compound & symmetry & method & result \\
\hline
Cs₃P₇ (cesium phosphide) & P4₁, #76 & r2SCAN+rVV10 shifted to the HSE06 gap & long-wavelength limit of the optical refractive index n_∞ 2.27; electronic contribution to the dielectric constant 5.14; real part of the complex refractive index at 589 nm 2.43; long-wavelength birefringence 0.014; optical birefringence at 589 nm 0.013; constringence 9.0 \\
half-Heusler ScPtBi & - & DFT-r2SCAN & absorption cross section per unit volume of a small sphere in water from 400 to 700 nm 9.1 μm²/μm³; absorption cross section per unit volume of a small sphere in water from 700 to 1350 nm 2.3 μm²/μm³ \\